Computed values

| Compound | System | Method | Remark | Mean reaction energy (from zero up to this coverage) [eV] |
|---|---|---|---|---|
| H-terminated Ge(111) (one H per top Ge) with 0.8 O per nm² adsorbed | reaction 1/2 O2(g) → O(surface), 1.25 nm² cell | HSE06//r²SCAN+rVV10 | r2SCAN+rVV10 missed its lab check on metals | -2.45 |